DFT results

With GW (G0W0@HSE06), we obtain for rock-salt YN (space group Fm-3m) (+3% uniaxial strain along [001], other dimensions held) a computed Eg of 1.15 eV. As measured, unstrained YN (Fm-3m) has a band gap of 1.5 eV.

With DFT (r2SCAN), we obtain for Mo3Ir (space group Pm-3n) an atomic volume of 15.4 Å3/atom.

Calculations on Ni2PdCoN (space group P4/mmm, no. 123) with DFT (r2SCAN) (remark: not the ground state) yield a density of states N(E) averaged over approximately EF ± 0.4 eV of 1.004 states/eV per atom, a spin polarization P close to the Fermi level of -22.73 % and a largest atomic spin magnetic moment of 1.913 μB.

With DFT (r2SCAN), we obtain for Rb4HIBr2 (space group P2/m, no. 10) (remark: doubtful) an average electron effective mass of 0.96 m_e.